## hydroxylated m-HfO2(-111) slab with 2.3 singly coordinated and 2.3 bridge-bonded OH groups per nm² of surface, surface Hf atom (bonded to 6 O, and to O of the adsorbate; 1.5 Å below the adsorbate-free surface's top heavy atom; one of 2 alike) beside intact adsorbed acetylacetone (enol), coverage 0.76 per nm²
r²SCAN+rVV10 results
remark: at best metastable, as a reacted form is lower; a bond of the surface opens
minimum bond distance r_min(Hf–O): 2.06 angstrom
longest Hf–O bond: 2.23 angstrom
length of the Hf-O bond to the adsorbed species: 2.09 angstrom